Simulation summary

[DFT-PBE] NiGe (nickel germanide), (001)-cut slab, roughly 9 Å in thickness, outermost Ge sites occupied by Al: work function φ = 4.0 eV
[DFT-PBE] beta-AlPt, (110) surface plane, 8.7 Å thick film: work function φ = 4.6 eV
[DFT-PBEsol] Hf3SSe2Te3, neutral vacancy on the Te sublattice (V_{Te}) (site 2 of 3) in a sheet, supercell size: 27 atoms (remark: doubtful): work function φ = 4.6 eV
[rSCAN] Sc2O3, (0001) film, about 7 Å thick, with S for the outermost O (remark: doubtful): work function φ = 5.8 eV
[DFT-PBE] orthorhombic zirconium titanium nitride (ZrTiN) [#31], (100) surface plane, 7.9 Å thick film: work function φ = 3.1 eV
[DFT (LDA)] tetragonal calcium beryllium germanide (CaBe2Ge2) [#129], (100) surface plane, 6.1 Å thick film: work function φ = 4.2 eV
[DFT-PBEsol] rhombohedral platinum telluride (PtTe) [#166], (10-11) surface plane, 13.5 Å thick film: work function φ = 4.8 eV
[DFT-r2SCAN] monoclinic titanium tin selenide (TiSnSe4) [#10], nanosheet, 2 ML: work function φ = 5.9 eV
[DFT-PBE] ZrTiTe2Se2, nanosheet: work function φ = 5.0 eV
[DFT-PBEsol] orthorhombic tantalum titanium silicide (TaTiSi2) [#26], (010) surface plane, 14.9 Å thick film: work function φ = 4.2 eV
[DFT-PBE] B2 CoFe [Pm-3m], (110) surface, 7.9 Å film: work function φ = 4.9 eV
[DFT-PBE] orthorhombic intermetallic TaW [#65], (010) surface plane, 13.7 Å thick film: work function φ = 4.8 eV